Crystal; Functional; Remark; Thermochemical threshold energy at 0 K [eV]
gas-phase ion-pair formation e⁻ + SnMe(vinyl) → Sn(vinyl)⁺ + CH3⁻ + e⁻; CCSD(T)//ωB97X-D3(BJ); not checked against measurements; 9.07